Computed values

Calculations on LaMgSn2 [I-42m] with r2SCAN yield a L* value of 81, a redness (a*) of 0.00, a color parameter b* of 1 and a metric chroma C*ab of 1.
With r2SCAN, we obtain for Ba2Ni5Si4 [C2/m] a D(EF) of 0.48 per eV per atom.
Calculations on K3ErV2O8 [P-3m1] with r2SCAN yield a bulk elastic modulus of 51 GPa.
With HSE06, we obtain for anti-Ruddlesden-Popper Ba4Sb2O [I4/mmm] a calculated bandgap energy of 1.16 eV.
Calculations on LaNiPtSb2 [P4/nmm] with r2SCAN yield a La 5d partial density of states at the Fermi level per eV per La atom of 0.36, a La 4f partial density of states at the Fermi level per eV per La atom of 0.089, a Ni 3d partial density of states at the Fermi level per eV per Ni atom of 0.30, a Pt 5d partial density of states at the Fermi level per eV per Pt atom of 0.30, a Sb 5s partial density of states at the Fermi level per eV per Sb atom of 0.029 and a Sb 5p partial density of states at the Fermi level per eV per Sb atom of 0.25.
With r2SCAN, we obtain for TiPt2Al4 [R-3m] a formation energy per atom of -0.93 eV/atom.
Calculations on Cs3Pu2Cl8 [P-1] with r2SCAN+rVV10 yield a magnetic moment at the Pu site of 5.08 μB.
With r2SCAN+rVV10, we obtain for Sn4SeS3 [Pmn2_1] a n(Sn 5s) per atom summed over filled states of 1.8, a centre of gravity of the occupied Sn 5s states with respect to the top of the valence band of -5.76 eV, a n(Sn 5p) per atom summed over filled states of 1.7, a n(Se 4p) per atom summed over filled states of 4.5, a centre of gravity of the occupied Se 4p states with respect to the top of the valence band of -3.02 eV and a n(S 3p) per atom summed over filled states of 4.6.